DFT results

According to LAK on r2SCAN geometries, an O atom (bonded to 1 In, 2 Ga and 1 Zn; 2.71 Å from the defect) at an O vacancy holding one H (charge +1; as H on metal; the missing O was bonded to 2 In, 1 Ga and 1 Zn; nearest metals In at 2.0 Å, Zn at 2.2 Å, In at 2.8 Å, Ga at 3.3 Å and Ga at 3.5 Å) in amorphous InGaZnO4 cooled from the melt at 270 K/ps (remark: such values missed their lab check; a learned potential made the glass; includes a lasting rearrangement of the glass) has a quadrupole coupling C_Q of ¹⁷O of 1.29 MHz.